Simulation summary

Q: What does r²SCAN+rVV10 give for a gain peak (mostly the O-H stretch of OH bonded to Si; the higher in wavenumber of 2 such) in the infrared difference spectrum (after less before, reacting groups only, field normal to the surface, 20 cm-1 line width) of the step O-HfCl3* + Me2NNH2 → O-HfCl2(NHNMe2)* + HCl (earlier: HfCl4 binds at O-H and loses Cl as HCl) on α-cristobalite SiO2(101) surface with 4.9 single silanol groups per nm² (1.6 nm² cell) (remark: not checked against measurements; the product may have lower forms)?
A: The IR intensity gained per cell (single-line equivalent at equal height) is 41 km/mol.

Q: What does r²SCAN+rVV10 give for a gain peak (mostly the symmetric N-C stretch of CH3 bonded to N) in the infrared difference spectrum (after less before, reacting groups only, field normal to the surface, 20 cm-1 line width) of the step SiMe3(NMe2) → SiMe3* + NMe2* on clean silicon (100) surface with p(2×2) dimer buckling (1.2 nm² cell) (remark: not checked against measurements; the product may have lower forms)?
A: The IR intensity gained per cell (single-line equivalent at equal height) is 27 km/mol.